DFT results

| Compound | Space group | Theory | Result |
|---|---|---|---|
| Ru2InSn | P4/mmm | DFT-r2SCAN | wavelength (dip in reflectance) 440 nm; reflectance (dip in reflectance) 37 % |
| BaCu3Pd4O12 | No. 204 | r²SCAN+U | field gradient Vzz (Ba) 0.00 ×10²¹ V/m²; field gradient Vzz (Cu) -9.40 ×10²¹ V/m²; field gradient's asymmetry (Cu) 0.02; quadrupole coupling size (Cu) 50.0 MHz; highest NQR line (Cu) 25.0 MHz; field gradient Vzz (O) -16.7 ×10²¹ V/m² |
| Na3Y3PtO8 | No. 166 | DFT-r2SCAN | mean Bader basin volume (Na) 8.4 Å³; mean Bader basin volume (Y) 12.6 Å³; mean Bader basin volume (Pt) 13.5 Å³; mean Bader basin volume (O) 16.4 Å³ |
| C9H15GdO12 | Cc | r²SCAN+rVV10 shifted to the HSE06 gap | onset of direct absorption at 1 per μm 4.60 eV; computed onset above band gap 0.40 eV; onset of direct absorption at 10 per μm 4.73 eV; direct absorption at 589 nm 0.00 per μm; efficiency of an ideal solar cell 0.5 μm thick by direct absorption 0.0 % |
| Cs2ZnSe2 | Ibam | r²SCAN+rVV10 shifted to the HSE06 gap | refractive index at long wavelengths 2.09; electronic permittivity 4.35; refractive index at 589 nm 2.18; birefringence at long wavelengths 0.090; birefringence at 589 nm 0.105; Abbe number 14 |
| La8Ru2C | No. 12 | DFT-r2SCAN | states at the Fermi level 0.93 per eV per atom |
| NaFeCl14 | No. 1 | r²SCAN+rVV10 | electron mass (along [1−1−1]) 4.6 m_e |
| Ba4YMg5 | P4/mmm | DFT-r2SCAN | hydrostatic bulk modulus 20.0 GPa |
| Ta2Se3 | No. 12 | DFT-r2SCAN | nearest neighbours (Ta–Se) 2.58 Å |
| Na4ZrMo4O16 | I41/a | DFT-r2SCAN | distance to the next valence band 0.00 eV |
| C2H6O2 | No. 19 | r²SCAN+rVV10 | energy above hull 157 meV/atom; cohesive energy 4.06 eV/atom; density 1.40 g/cm³ |
| KCaUBr6 | No. 163 | r²SCAN+U | field gradient Vzz (K) 0.014 ×10²¹ V/m²; field gradient's asymmetry (K) 0.00; quadrupole coupling size (K) 0.021 MHz; highest NQR line (K) 0.010 MHz; field gradient Vzz (Ca) 0.088 ×10²¹ V/m²; field gradient's asymmetry (Ca) 0.00 |